PBEsol run on monoclinic Mg4TaNbN6 (space group No. 8) (remark: doubtful: the cell and its end members may not have kept one structure) finished: mixing enthalpy with respect to Cmc21 Mg2TaN3 and Cmc21 Mg2NbN3 = 19.78 meV per atom